Calculated properties

## wurtzite aluminum nitride (P63mc), magnesium-lithium pair (Mg_Al–Li_Al), charge 0, spin 3/2, about Cs symmetry, nucleus: Al with 4 N at 1.87 to 1.89 Å, 5.0 Å from the atom with the most spin, mean of 2 alike
DD-PBE0 on HSE06 geometries results
²⁷Al CQ: 3.65 MHz
spin density integrated over the atom's Voronoi cell: -0.002 electrons

## α-alumina (R-3c), zinc-hafnium pair (Zn_Al–Hf_Al), charge -1, spin 1/2, about C1 symmetry, nucleus: Al with 6 O at 1.78 to 2.01 Å, 3.63 Å from the atom with the most spin
r2SCAN on HSE06 geometries results
²⁷Al CQ: -6.55 MHz
spin density integrated over the atom's Voronoi cell: 0.006 electrons